First-principles data

In2PAs in Pmn21, (100) surface, 6.3 Å film by HSE -> E_surf 0.66 J m-2
Sc2Fe3Ir intermetallic in R-3m by HSE -> density of electronic states g(E) within roughly 0.4 eV on either side of the Fermi level 0.254 states/eV per atom, spin polarization around the Fermi energy -4.45 %, maximum spin magnetic moment on a single atom 2.967 μB
ZrTa3C4 in R-3m, neutral Zr vacancy, 32-atom cell, from the pure elements by GGA-PBEsol -> defect formation energy 6.36 eV
magnesium zinc cadmium sulfide Mg4ZnCd3S8 in P1 by PET-OMat-S (machine-learned potential) -> polycrystalline shear modulus in the Voigt-Reuss-Hill approximation 19.57 GPa, Hill Young's modulus E_H 52.52 GPa, Γ-point frequency of the computational cell's topmost phonon branch 336.0 1/cm, mixing enthalpy with respect to Cm MgCdS2 and Cm MgZnS2 1.999 meV atom⁻¹, Poisson's ratio (Voigt–Reuss–Hill average) 0.342, aggregate compressional wave velocity V_P 4.973 km s⁻¹
In5Sb3SnTe in P1 by HSE -> calculated largest energy gap near the Fermi level 0.210 eV, calculated E_gap (HOMO-LUMO) 0.210 eV
TaNb2Mn3 intermetallic in P4/mmm by HSE (remark: doubtful: it includes the strain energy of another functional's geometry) -> formation enthalpy 0.47 eV/atom
La2Lu2SSeTe2 in P2/m by HSE -> aggregate shear-wave velocity V_S 2.056 km s⁻¹, Debye temperature from elastic wave velocities 227.0 K
MnFe2PdNi2 intermetallic, slab cut parallel to the (110) plane, thickness ≈ 7 Å by GGA-PBEsol -> magnetization M 1.86 μB/atom
ordered LaGa0.5Al3.5 in P-4m2, Tl on the Al site (site 3 of 5), doped with 7.14% thallium by GGA-PBEsol -> a 4.368 Å, lattice parameter c 11.06 Å, average bond length at the dopant site (4 nearest neighbors) 2.750 Å, ΔV_atom/V_atom 2.179 %
Mg3IrCu intermetallic in Cmcm by r²SCAN -> V/N 16.2 Å³ per atom
SrMg2PtGa, (100) film, about 9 Å thick, with In for the outermost Ga by AM05 -> work function 2.83 eV
copper tin antimonide CuSn2Sb3 in Cc by HSE -> density of electronic states g(E) within roughly 0.4 eV on either side of the Fermi level 0.053 states/eV per atom
V5Mo intermetallic in Cmmm by r²SCAN -> density of electronic states g(E) within roughly 0.2 eV on either side of the Fermi level 1.365 states/eV per atom
In2GaAs2Sb in I-4m2, (100) surface, 6.4 Å film by HSEsol -> calculated minimum vertical band gap 0.919 eV
FeNi6Al in P4/mmm by DFT-LDA -> magnetization M 0.65 μB/atom
NaAgCd2In2S6 in Pm by MVS -> average electron effective mass 0.23 m0
strontium platinum hydride Sr2PtH6 in Cmce, (110) face, t_film = 10.2 Å by HSE -> vertical distance between the film's topmost and bottommost nuclei 9.686 Å, smallest interatomic separation 1.647 Å
Sr2PdAg intermetallic in P2_1/m, (010) face, t_film = 4.6 Å by r2SCAN+SOC -> work function 2.73 eV
cesium rubidium silver antimonide CsRbAgSb in P2_1/m, neutral native Ag interstitial, 32-atom supercell, referenced to the pure elements by GGA-PBEsol (remark: doubtful: the cell, or its vacuum, may be too small for this result) -> defect formation energy 1.58 eV
Fr3IO in P6_3/mmc, (10-10) face, t_film = 7.0 Å by r²SCAN -> ionisation energy 3.24 eV
BaCdOS, slab cut parallel to the (11-20) plane, approximately 8 Å thick, indexed in the unit cell of the ordered structure by HISS+SOC -> calculated minimum vertical band gap 3.729 eV
lanthanum cobalt boride LaCo4B4 in P4_2/n, (001) face, t_film = 3.8 Å by MS-PBEl (remark: doubtful: it includes the strain energy of another functional's geometry) -> E_surf 2.62 J m-2
silver zinc fluoride Ag3Zn2F8 in C2/m, (110) face, t_film = 11.1 Å by BEEF-vdW -> electron affinity 7.37 eV
magnesium aluminum bismuth oxide Mg2AlBiO6 in R3, neutral Bi vacancy, calculated in a cell of 40 atoms by HISS -> calculated largest energy gap near the Fermi level 2.149 eV, calculated E_gap (HOMO-LUMO) 0.345 eV, M_tot per cell 5 μB, maximum spin magnetic moment on a single atom 0.773 μB